DFT results

monoclinic Sc5InN6 (space group C2/m) by DFT (LDA) → CBM effective mass 0.43 m_e
rhombohedral Al2PAs (space group R3m) by DFT-r2SCAN → CBM effective mass 0.32 m_e
ScAlO3 (space group R-3c) by DFT-PBE → CBM effective mass 2.15 m_e
monoclinic PtP2SnSe6 (space group C2) by rev-vdW-DF2 → CBM effective mass 0.55 m_e
H2CdO2 (space group P-3m1), sheet, 2 layers by PBE+D3(BJ) → CBM effective mass 0.34 m_e
3R-MoSe2 (space group R3m), nanosheet, 5 layers by DFT (LDA) → CBM effective mass 0.64 m_e
triclinic MgCd2ZnTe2Se2 (space group P1) by DFT-PBE → CBM effective mass 0.09 m_e
tetragonal Pb4Hf3ZrO12 (space group I4mm) by DFT-PBE → CBM effective mass 0.30 m_e
In2Ga4ScAlO12 (space group P1) by DFT-r2SCAN → CBM effective mass 0.30 m_e
CdAlInTe4 (space group I-4) by DFT-r2SCAN (remark: doubtful) → CBM effective mass 0.18 m_e
Sn2SbS2I3 (space group Cmc21) by DFT (LDA) → CBM effective mass 0.24 m_e
trigonal Ga2AlP2As (space group P3m1) by DFT-PBEsol (remark: doubtful) → CBM effective mass 0.36 m_e
orthorhombic Cs2SnBr3Cl3 (space group Fmm2) by DFT (LDA) → CBM effective mass 0.34 m_e
monoclinic GaScAl2B2N6 (space group Cm) by vdW-DF-cx → CBM effective mass 1.68 m_e
monoclinic Sc3B2AlN6 (space group Cm) by WC → CBM effective mass 0.65 m_e
ScAl3O6 (space group R3) by DFT-PBE → CBM effective mass 2.58 m_e